Calculated properties

According to r2SCAN, Ag3SiTe4 (I-42m, No. 121) has a formation energy E_f of the most favorable swap defect between two different elements of 0.92 eV.